First-principles data

Compound, Case, Method, Remark, Activation barrier (from the adsorbed state) [eV], Transition-state energy (relative to the separated reactants) [eV], Reverse barrier (from the adsorbed products) [eV], "Overall barrier (largest rise from any state to a later one, desorption included) [eV]"
"hydroxylated α-cristobalite SiO2(101) (single silanols, 4.9 OH/nm²)", "reaction O-SiH2(NMe2)* + NH3 → O-SiH2(NH2)* + HNMe2 (co-reactant's ligand exchange; following O-H* + SiH2(NMe2)2 → O-SiH2(NMe2)* + HNMe2; the grafted Si is bonded to one O of the surface), cell area 1.63 nm²", RPBE//r²SCAN+rVV10, r2SCAN+rVV10 missed its lab check on barriers; a higher saddle may lie on the way, 1.00, 0.65, 0.95, 1.00